{"formula": "monoclinic BaAu2(SO4)4(10-1) slab", "sg": "C2/m", "case": "top layer 2 O, then 2 O and S2O2", "xc": "r2SCAN", "surface energy per unit area [J/m^2]": 0.17}
{"formula": "indium oxide (In2O3)", "case": "v_In-mediated Sn_In diffusion, bixbyite, charge state -2", "xc": "RPA+ on r²SCAN's orbitals", "remark": "this method missed its lab check", "migration energy for three-dimensional diffusion [eV]": 2.78}
{"formula": "tetragonal SrZn4Ge3(100) slab", "sg": "P4/mmm", "case": "top layer Zn2Ge2, then SrZn2Ge", "xc": "r2SCAN", "vacuum work function [eV]": 4.63}
{"formula": "hexagonal ScRhAs(10-10) slab", "sg": "P-62m", "case": "top layer Sc, then As", "xc": "r2SCAN", "surface energy per unit area [J/m^2]": 1.65}
{"formula": "trigonal Ti6Al2N(10-10) slab", "sg": "P-3m1", "case": "top layer TiAl, then 2 Ti", "xc": "r2SCAN", "surface energy per unit area [J/m^2]": 1.99}
{"formula": "cubic HoAl3(110) slab", "sg": "Pm-3m", "case": "top layer 2 Al, then HoAl and, on the other side, top layer HoAl, then 2 Al", "xc": "r2SCAN", "mean surface energy γ [J/m^2]": 1.50, "mean surface stress (f_xx + f_yy)/2 (tension positive) [N/m]": 0.9}
{"formula": "triclinic TeSe", "sg": "P1", "case": "neutral missing Te atom, lattice site 1a (0 0 0), μ_Te at the Te-rich limit", "xc": "r²SCAN+rVV10", "ΔE_f without atomic relaxation [eV]": 1.59, "change in total magnetic moment [μB]": 0.0}
{"formula": "orthorhombic Na3BeAlSi2O8(011) slab", "sg": "P21212", "case": "top layer 2 O, then Be", "xc": "r2SCAN", "position of filled surface states above the valence band edge [eV]": 1.19, "offset of the empty surface band minimum below the bulk CBM [eV]": 0.12, "azimuthally averaged tensile surface stress [N/m]": -0.1}